Calculated properties

SrCa8As6 [No. 148]; r²SCAN+rVV10; second-order elastic constant C11: 78.0 GPa; second-order elastic constant C12: 35.7 GPa; second-order elastic constant C13: 31.8 GPa; second-order elastic constant C33: 40.6 GPa; second-order elastic constant C44: 34.7 GPa; second-order elastic constant C14: 0.0 GPa
Sm3Ti3O8Se2 [No. 11]; r²SCAN+U; mean Bader atomic volume of samarium: 16.0 Å3; mean Bader atomic volume of titanium: 7.6 Å3; mean Bader atomic volume of oxygen: 13.2 Å3; mean Bader atomic volume of selenium: 31.3 Å3
Ta2ZnAl [Amm2]; r2SCAN; imaginary part of the interband dielectric function at 0.5 eV: 56; imaginary part of the interband dielectric function at 0.75 eV: 39; imaginary part of the interband dielectric function at 1 eV: 28; imaginary part of the interband dielectric function at 1.25 eV: 24; imaginary part of the interband dielectric function at 1.5 eV: 23; imaginary part of the interband dielectric function at 2 eV: 20
RbK2IF8 [No. 119]; r²SCAN shifted to the HSE06 gap; direct absorption onset at α = 1 μm⁻¹: 5.61 eV; theoretical excess of the optical onset over the energy gap: 0.15 eV; direct absorption onset at α = 10 μm⁻¹: 5.61 eV; direct-transition absorption coefficient α(589 nm): 0.00 per μm; η_max of an ideal 0.5 μm thick solar cell (direct transitions only): 0.0 %